[r²SCAN] YPd4In6 [I-42m]: avg. Bader vol. (Y) = 18.0 Å³, avg. Bader vol. (Pd) = 21.4 Å³, avg. Bader vol. (In) = 22.8 Å³
[r²SCAN] Ca2IrZn6 [P-3m1]: unscreened Drude plasma energy = 4.57 eV, smallest principal value of unscreened ħω_p = 4.43 eV, energy of the lowest plasmon mode = 12.06 eV, plasmonic FOM (−Re ε/Im ε) at 633 nm = 0.53, total solar absorptance of an opaque surface = 32 %, light transmittance τv of a 10 nm layer = 25 %